Cd₂Be₄Se₃Te₃ (space group P3m1) (+2.4% biaxial strain in the (0001) plane, other dimensions held) was studied in HSE06, where its ⟨dNN⟩ equals 2.410 Å, its min. Cd–1NN distance equals 2.620 Å and its largest Cd–ligand distance in the first coordination shell equals 2.804 Å.